First-principles data

quartz (silica) (space group P3_221), nitrogen–fluorine defect pair (N_{O}–F_{i}), charge state +1, total spin 1/2, approximate point group C1
functional: DD-PBE0 on HSE06 geometries
net spin magnetization summed over all F sites: 0.13 electrons
net spin magnetization summed over all N sites: 0.82 electrons
net spin magnetization summed over all O sites: 0.06 electrons
net spin magnetization summed over all Si sites: -0.01 electrons

wurtzite gallium nitride (space group P6_3mc), fluorine–vacancy defect pair (F_{N}–V_{Ga}), charge state +1, S = 1, approximately Cs symmetry
functional: HSE06 hybrid DFT
remark: the ground state is unsure
net spin magnetization summed over all F sites: 0.00 electrons
net spin magnetization summed over all Ga sites: -0.03 electrons
net spin magnetization summed over all N sites: 2.02 electrons

zinc-blende SiGe (space group F-43m), vacancy of Ge next to interstitial F, an ordered alloy, charge -1, spin 1, about Cs symmetry
functional: PBEsol on HSE06 geometries
net spin magnetization summed over all F sites: 0.04 electrons
net spin magnetization summed over all Ge sites: 1.17 electrons
net spin magnetization summed over all Si sites: 0.79 electrons

diamond cubic silicon (space group Fd-3m), zinc–fluorine defect pair (Zn_{Si}–F_{i}), spin-1/2 center with charge 0, near-Cs symmetry
functional: HSE06 hybrid DFT
net spin magnetization summed over all F sites: 0.02 electrons
net spin magnetization summed over all Si sites: 0.85 electrons
net spin magnetization summed over all Zn sites: 0.13 electrons

InGaZnO4 (space group P2/m), F on O's site next to interstitial F, Ga and Zn ordered in rows, charge +2, spin 1, on the O site with 2 Ga and 2 Zn at a mean 1.99 Å, about C1 symmetry
functional: DD-PBE0 on HSE06 geometries
remark: the defect's images may have set the spin's place
net spin magnetization summed over all F sites: 0.02 electrons
net spin magnetization summed over all Ga sites: -0.03 electrons
net spin magnetization summed over all In sites: -0.01 electrons
net spin magnetization summed over all O sites: 2.00 electrons
net spin magnetization summed over all Zn sites: 0.01 electrons

m-hafnium oxide, fluorine–fluorine defect pair (F_{O}–F_{i}), charge state +1, total spin 1/2, O site with CN = 3 (avg. O–Hf 2.08 Å), point group ≈ C1
functional: PBEsol on HSE06 geometries
remark: a lower, rearranged state exists
net spin magnetization summed over all F sites: 0.09 electrons
net spin magnetization summed over all Hf sites: -0.01 electrons
net spin magnetization summed over all O sites: 0.92 electrons

cubic indium oxide, nitrogen–fluorine defect pair (N_{O}–F_{i}), charge state -1, total spin 1/2, approximate point group C1
functional: DD-PBE0 on HSE06 geometries
remark: a lower, rearranged state exists
net spin magnetization summed over all F sites: 0.00 electrons
net spin magnetization summed over all In sites: 0.00 electrons
net spin magnetization summed over all N sites: 0.85 electrons
net spin magnetization summed over all O sites: 0.16 electrons

Si2N2O (space group Cmc21), F on O's site next to a vacancy of N, charge +1, spin 1/2, about C1 symmetry
functional: r²SCAN on HSE06 geometries
remark: this charge is never the stable one
net spin magnetization summed over all F sites: 0.02 electrons
net spin magnetization summed over all N sites: 0.19 electrons
net spin magnetization summed over all O sites: 0.08 electrons
net spin magnetization summed over all Si sites: 0.71 electrons

HfZrO4 (space group Pc), F on O's site next to interstitial H, polar orthorhombic phase, Hf and Zr in alternate (001) planes, charge -1, spin 1/2, on the O site with 1 Hf and 2 Zr at a mean 2.11 Å, about C1 symmetry
functional: DD-PBE0 on HSE06 geometries
remark: this charge is never the stable one
net spin magnetization summed over all F sites: 0.04 electrons
net spin magnetization summed over all H sites: 0.07 electrons
net spin magnetization summed over all Hf sites: 0.04 electrons
net spin magnetization summed over all O sites: 0.22 electrons
net spin magnetization summed over all Zr sites: 0.63 electrons